Simulation summary

[r²SCAN+rVV10 + harmonic transition-state theory on rescaled r²SCAN geometries and vibrations] RuSi in Pm3̄m, Hᵢ migration, over-barrier hopping only (remark: not checked against measurements; rough, as the barrier is comparable to kT; most of the impurity would be trapped at vacancies, so a measured diffusivity would be lower): log10 of the diffusivity in m²/s (100 °C) = -8.5, log10 of the diffusivity in m²/s (400 °C) = -7.7, log10 of the diffusivity in m²/s (800 °C) = -7.4, activation energy of diffusion (Arrhenius slope at 400 °C) = 0.13 eV, log10 of the diffusion prefactor D0 in m²/s (400 °C) = -6.7
[RPBE + harmonic transition-state theory on rescaled r²SCAN geometries and vibrations] NiSi in Pnma, Fᵢ migration, migrating fluorine ejects and replaces a lattice silicon atom, in the [100] direction, where transport is slowest (remark: not checked against measurements; most of the impurity would be trapped at vacancies, so a measured diffusivity would be lower): log10 of the diffusivity in m²/s (100 °C) = -16.0, log10 of the diffusivity in m²/s (400 °C) = -11.9, log10 of the diffusivity in m²/s (800 °C) = -10.0, activation energy of diffusion (Arrhenius slope at 400 °C) = 0.69 eV, log10 of the diffusion prefactor D0 in m²/s (400 °C) = -6.7
[RPBE + harmonic transition-state theory on rescaled r²SCAN geometries and vibrations] WN in Pm3̄m, Hᵢ migration, over-barrier hopping only (remark: not checked against measurements): log10 of the diffusivity in m²/s (100 °C) = -28.1, log10 of the diffusivity in m²/s (400 °C) = -17.9, log10 of the diffusivity in m²/s (800 °C) = -13.2, activation energy of diffusion (Arrhenius slope at 400 °C) = 1.69 eV, log10 of the diffusion prefactor D0 in m²/s (400 °C) = -5.3
[PBEsol + harmonic transition-state theory on rescaled r²SCAN geometries and vibrations] Ta₂AlC in P6₃/mmc, Hᵢ migration, tunneling neglected, along the fastest diffusion direction, which lies in the (001) plane (remark: not checked against measurements): log10 of the diffusivity in m²/s (100 °C) = -13.4, log10 of the diffusivity in m²/s (400 °C) = -10.2, log10 of the diffusivity in m²/s (800 °C) = -8.8, activation energy of diffusion (Arrhenius slope at 400 °C) = 0.52 eV, log10 of the diffusion prefactor D0 in m²/s (400 °C) = -6.3